DFT results

Crystal & Case & Theory & Remark & Length of the shortest oxygen–aluminum bond [angstrom] & Longest O–Al bond [angstrom] & Interatomic distance of the O-N bond (substrate to adsorbate) [angstrom] & Acceptor···H separation in the H bond accepted from O–H [angstrom] \\
\hline
hydroxylated α-Al2O3(0001), with 15.3 bridging OH per nm² & surface O atom (bonded to 2 Al, and to N of the adsorbate; accepting an H bond from O; 0.1 Å below the adsorbate-free surface's top heavy atom) beside reacted NH (turned into NH2 (with H from the slab, on O)), coverage 0.73 per nm² & r2SCAN+rVV10 & other products may be lower & 1.83 & 1.94 & 1.43 & 2.12 \\